With DFT-LDA, we obtain for a 2D sheet of Sb4S3Te3 in P2/m (1-layer-thick film) (remark: doubtful: it includes the strain energy of another functional's geometry) a formation enthalpy of -0.15 eV/atom.